## In2SeS (space group P3m1), sheet, 2 layers
PBE+D3(BJ) results
conduction-band effective mass: 0.19 m0